DFT results

According to GGA-PBEsol, monoclinic S3Sc5SeSi (Cm) has an energy of formation of -1.7 eV/atom.